ScTi2Ir3 (P4/mmm, #123) / r2SCAN meta-GGA / interband ε_2 averaged over 800–2500 nm: 25
Au3InSn3 (R-3) / r2SCAN meta-GGA / interband ε_2 averaged over 800–2500 nm: 67
La4Ir2Pt (I-42d, #122) / r2SCAN meta-GGA / interband ε_2 averaged over 800–2500 nm: 42
YScRuSi2 (I-4m2, #119) / r2SCAN meta-GGA / interband ε_2 averaged over 800–2500 nm: 19